Simulation summary

D022-Ga3Ti, +1.6% (100) biaxial strain, out-of-plane dimension fixed
functional: PET-OMat-S (machine-learned potential)
energy relative to the unstrained cell: 4.671 meV/atom
mean in-plane stress, positive in tension: 3.040 GPa

HfO2 (hafnium dioxide) (space group #137), +1% (110) biaxial strain
functional: PBEsol
energy relative to the unstrained cell: 2.689 meV/atom
mean in-plane stress, positive in tension: 4.281 GPa

HfSn2GeSi2N8 (space group #6), -0.8% (001) biaxial strain
functional: LDA
energy relative to the unstrained cell: 1.257 meV/atom
mean in-plane stress, positive in tension: -1.891 GPa

Mg4As2O9 (space group #165), -3.6% (0001) biaxial strain
functional: r2SCAN
remark: doubtful: it includes the strain energy of another functional's geometry
energy relative to the unstrained cell: 10.10 meV/atom

β-platinum diiodide, +4.5% [100]/[010] shear strain
functional: LDA
energy relative to the unstrained cell: 5.601 meV/atom
shear stress: 1.407 GPa

orthorhombic iron diselenide, uniaxially strained by -1.2% along [010]
functional: LDA
remark: doubtful
energy relative to the unstrained cell: 2.374 meV/atom
uniaxial stress, positive in tension: -4.073 GPa

InSb3S6 (space group #160), +6.75% [11-20]/[1-100] shear strain
functional: PBE+D3(BJ)
energy relative to the unstrained cell: 8.995 meV/atom
shear stress: 1.808 GPa

Nb3Sb (space group #223), +1% (111) biaxial strain
functional: PET-OMat-S (machine-learned potential)
energy relative to the unstrained cell: 2.114 meV/atom
mean in-plane stress, positive in tension: 1.835 GPa